Computed values

compound; space group; case; functional; remark; result
Sr2OsRuFe2Si4; C222; -; PBEsol; not the ground state; "longitudinal sound velocity v_l (polycrystalline) 5.010 km/s; transverse elastic wave velocity in the polycrystal 2.935 km/s; elastic Debye temperature θ_D 376.6 K"
CaLaPdCu; F-43m; -; PET-OMAD-S (machine-learned potential); -; bulk modulus B_0 58 GPa
Li2Mg2SbBi; P4mm; -; PBEsol; -; "directionally averaged hole effective mass (harmonic mean) 0.283 m0; Voigt–Reuss–Hill shear modulus 14.65 GPa; Young's modulus (Voigt–Reuss–Hill average) 37.50 GPa; elastic stiffness c11 70.54 GPa; elastic stiffness c12 1.83 GPa"
K3NaZn2Se4; Cm; -; r2SCAN; -; directionally averaged hole effective mass (harmonic mean) 0.972 m0
LaAlF6; Fm-3m; -; HSE06; -; softest optical mode frequency at q = 0 (negative if unstable) 14.50 cm^-1
Hf2TaReS4Se4; C2/m; -; r²SCAN+rVV10; -; cell volume per atom 21.5 A^3/atom
Ga2Al5As2Sb5; R3m; +2.4% strain along the [0001] axis, no transverse cell relaxation; HSE06; -; "nearest-neighbor distance averaged over all atoms 2.596 Å; minimum first-shell distance around Ga 2.508 Å; distance from gallium to the furthest atom in its first coordination sphere 2.690 Å"
zirconium dialuminide; P6/mmm; -; PET-MAD-S 1.6 (machine-learned potential); -; softest optical mode frequency at q = 0 (negative if unstable) 139.9 cm^-1